Computed values

In₂ZnSr₄ (R-3m, No. 166) / DFT (r2SCAN) / cell volume per atom 37.3 A^3/atom
CrMo₂ (P-3m1, No. 164) / DFT (r2SCAN) / cell volume per atom 14.8 A^3/atom